DFT results

| Formula | Space group | Case | Functional | Lattice thermal diffusivity [mm²/s] | Heat-capacity-weighted anharmonic phonon linewidth as a percentage of frequency |
|---|---|---|---|---|---|
| KZn4(BO3)3 | P2/c, #13 | calculated at 300 K | r²SCAN | 0.46 | 4.8 |
| Na2Pt(OH)6 | P-3, #147 | calculated at 300 K | r2SCAN+rVV10 | 1.4 | 2.7 |